CuHfTaS$_5$ (P2$_1$/m) by r2SCAN+rVV10, averaged at 300 K -> average hole effective mass 1.14 m_0
In$_3$AsSe$_2$S (Amm2) by a calculation of effective masses (r2SCAN on HSE06+D3's structure, without spin-orbit coupling) -> average hole effective mass 0.85 m_0, DOS effective mass of electrons m$_{de}$ 0.13 m_0, minimum directional electron effective mass 0.12 m_0, m*$_e$ along the heaviest axis 0.16 m_0, CB to CB+1 separation ΔE at the CBM k-point 0.81 eV, hole DOS mass 1.98 m_0
PbBi2OS3 (P4/nmm) by r2SCAN+rVV10, averaged at 300 K -> average hole effective mass 0.38 m_0
AgCuGa$_2$Se$_4$ (I-4) by r2SCAN, averaged at 300 K -> average hole effective mass 0.70 m_0
LiCa$_4$B$_3$N$_6$ (Im-3m) by a calculation of effective masses (r2SCAN on HSE06's structure, without spin-orbit coupling) -> average hole effective mass 0.86 m_0, DOS effective mass of electrons m$_{de}$ 0.43 m_0, minimum directional electron effective mass 0.44 m_0, m*$_e$ along the heaviest axis 0.44 m_0, CB to CB+1 separation ΔE at the CBM k-point 0.99 eV, hole DOS mass 1.76 m_0
HfNCl (R-3m) by r2SCAN+D4, averaged at 300 K -> average hole effective mass 1.30 m_0
RuPSe (P2$_1$/c) by r2SCAN, averaged at 300 K -> average hole effective mass 0.65 m_0
CsTaS$_3$ (P6$_3$mc) by r2SCAN+rVV10, averaged at 300 K -> average hole effective mass 1.24 m_0
MnGe$_3$Te$_4$ (R3m) by r2SCAN+rVV10, averaged at 300 K -> average hole effective mass 0.20 m_0
CoTeCl (C2/m) by r2SCAN+rVV10, averaged at 300 K -> average hole effective mass 3.40 m_0
SnNb2O6 (C2/c) by r2SCAN, averaged at 300 K -> average hole effective mass 1.06 m_0
RbAuI$_2$Br$_2$ (P2$_1$/c) by r2SCAN+rVV10, averaged at 300 K -> average hole effective mass 0.99 m_0